{"compound": "ZnGa2S2Te2", "space_group": "P1", "method": "HSE06 hybrid DFT", "hole mass (harmonic mean over directions) [m_e]": 0.581}
{"compound": "monoclinic ordered Li4Zn0.5Cd0.5N2", "space_group": "No. 10", "method": "DFT-LDA", "hole mass (harmonic mean over directions) [m_e]": 1.176}
{"compound": "CuAg2TaSSe3", "space_group": "Cm", "method": "mBJ", "hole mass (harmonic mean over directions) [m_e]": 1.127}
{"compound": "monoclinic Al2InAs3", "space_group": "No. 8", "method": "r2SCAN-L", "hole mass (harmonic mean over directions) [m_e]": 0.228}
{"compound": "CaLi4AsP", "space_group": "P2/m", "method": "LMBJ", "hole mass (harmonic mean over directions) [m_e]": 0.464}
{"compound": "RbKNaSb", "space_group": "P-3m1", "method": "MS1", "hole mass (harmonic mean over directions) [m_e]": 0.783}
{"compound": "monoclinic ordered GaSc0.5Al1.5N2P", "space_group": "No. 8", "method": "r2SCAN meta-GGA", "remark": "doubtful", "hole mass (harmonic mean over directions) [m_e]": 0.497}
{"compound": "orthorhombic AuScBaTe3", "space_group": "No. 63", "method": "r2SCAN meta-GGA", "hole mass (harmonic mean over directions) [m_e]": 0.270}
{"compound": "monoclinic WSTe", "space_group": "No. 6", "system": "two-dimensional crystal, 2 layers", "method": "WC", "remark": "doubtful", "hole mass (harmonic mean over directions) [m_e]": 1.344}
{"compound": "MgBe3Te4", "space_group": "P-43m", "method": "GGA-PBEsol", "hole mass (harmonic mean over directions) [m_e]": 0.334, "highest zone-centre vibration of the computed cell [cm⁻¹]": 486.1, "energy of mixing from BeTe and MgTe in the F-43m structure [meV/atom]": 66.81}
{"compound": "orthorhombic AgHS", "space_group": "No. 39", "system": "two-dimensional crystal, 4 layers", "method": "rev-vdW-DF2", "hole mass (harmonic mean over directions) [m_e]": 0.396}
{"compound": "monoclinic NaPSe3", "space_group": "No. 12", "method": "PBEsol+D3(BJ)", "remark": "doubtful", "hole mass (harmonic mean over directions) [m_e]": 0.744}
{"compound": "InGa3Te2Se2", "space_group": "Cm", "system": "sheet, 1 layer", "method": "r2SCAN+D3(BJ)", "hole mass (harmonic mean over directions) [m_e]": 0.219}
{"compound": "MgTa2Se4", "space_group": "Pnnm", "method": "MS2", "hole mass (harmonic mean over directions) [m_e]": 0.669}
{"compound": "TlSe-type InKS2", "space_group": "No. 140", "method": "DFT-LDA", "hole mass (harmonic mean over directions) [m_e]": 0.983}
{"compound": "Cd3HgZn6S10", "space_group": "Pm", "method": "GGA-PBEsol", "hole mass (harmonic mean over directions) [m_e]": 0.430, "energy of mixing from Hg2Zn3S5 and Cd2Zn3S5 in the R3m structure [meV/atom]": -0.248}
{"compound": "monoclinic ordered BaZn0.5Cd0.5OS", "space_group": "No. 8", "method": "BLYP", "remark": "doubtful", "hole mass (harmonic mean over directions) [m_e]": 2.748}
{"compound": "rhombohedral PdPt3S8", "space_group": "No. 166", "method": "r2SCAN+D3(BJ)", "hole mass (harmonic mean over directions) [m_e]": 1.929}
{"compound": "CaMgS2", "space_group": "Cmcm", "method": "rev-vdW-DF2", "remark": "doubtful", "hole mass (harmonic mean over directions) [m_e]": 0.520}
{"compound": "orthorhombic ScYN2", "space_group": "No. 47", "method": "r2SCAN meta-GGA", "hole mass (harmonic mean over directions) [m_e]": 0.367, "shear modulus (Hill average) [GPa]": 140.8, "Young's modulus (Hill average) [GPa]": 337.7, "Poisson's ratio (Hill average)": 0.200, "longitudinal speed of sound in a polycrystal [km/s]": 8.547, "transverse speed of sound in a polycrystal [km/s]": 5.237}
{"compound": "monoclinic ordered YAgSe0.25S0.75Te", "space_group": "No. 8", "method": "GGA-PBEsol", "hole mass (harmonic mean over directions) [m_e]": 0.760, "energy of mixing from YAgSeTe and YAgSTe in the R-3m structure [meV/atom]": 3.643}
{"compound": "monoclinic ordered Mg0.25Hg0.25Zn0.5Te0.75Se0.25", "space_group": "No. 8", "method": "GGA-PBEsol", "hole mass (harmonic mean over directions) [m_e]": 0.187, "energy of mixing from MgHgZn2Se4 and MgHgZn2Te4 in the I-42m structure [meV/atom]": 7.169}
{"compound": "monoclinic Bi2Sb4SeTe8", "space_group": "No. 12", "system": "two-dimensional crystal, 2 layers", "method": "rVV10", "hole mass (harmonic mean over directions) [m_e]": 0.222}
{"compound": "rhombohedral ordered Cd0.8Hg0.2S0.6Se0.4", "space_group": "No. 160", "method": "GGA-PBEsol", "remark": "doubtful: the gap is so narrow that the bands may be inverted", "hole mass (harmonic mean over directions) [m_e]": 0.124}
{"compound": "trigonal ordered Rb0.5K2.5P", "space_group": "No. 156", "method": "OFR2", "remark": "doubtful: the gap is so narrow that the bands may be inverted", "hole mass (harmonic mean over directions) [m_e]": 1.784}
{"compound": "triclinic NbSe2IBr", "space_group": "No. 2", "system": "two-dimensional crystal, 4 layers", "method": "HSE12s", "remark": "doubtful", "hole mass (harmonic mean over directions) [m_e]": 1.984}
{"compound": "monoclinic Te4As3PS2", "space_group": "No. 8", "method": "rVV10", "hole mass (harmonic mean over directions) [m_e]": 0.252, "shear modulus (Hill average) [GPa]": 18.06, "Young's modulus (Hill average) [GPa]": 43.47, "highest zone-centre vibration of the computed cell [cm⁻¹]": 270.8, "energy of mixing from Te2As2S and Te2P2S in the R-3m structure [meV/atom]": 0.879, "Poisson's ratio (Hill average)": 0.204}
{"compound": "rhombohedral PdMgO3", "space_group": "No. 148", "method": "TM", "hole mass (harmonic mean over directions) [m_e]": 3.383}
{"compound": "monoclinic V2Se3SH2", "space_group": "No. 6", "method": "rev-vdW-DF2", "hole mass (harmonic mean over directions) [m_e]": 2.024, "median energy of the optical transitions [eV]": 3.156, "energy of mixing from VSe2H and VS2H in the R3m structure [meV/atom]": -0.198}
{"compound": "monoclinic ordered CdSiAs0.5P1.5", "space_group": "No. 5", "method": "HISS", "hole mass (harmonic mean over directions) [m_e]": 0.283}
{"compound": "tetragonal In2ZnS4", "space_group": "No. 111", "method": "GGA-PBEsol", "hole mass (harmonic mean over directions) [m_e]": 0.411, "shear modulus (Hill average) [GPa]": 22.65, "Young's modulus (Hill average) [GPa]": 57.74, "elastic constant C11 [GPa]": 60.67, "elastic constant C12 [GPa]": 33.87, "elastic constant C13 [GPa]": 34.32}
{"compound": "In2Al2PAs3", "space_group": "P-4m2", "method": "GGA-PBEsol", "hole mass (harmonic mean over directions) [m_e]": 0.149}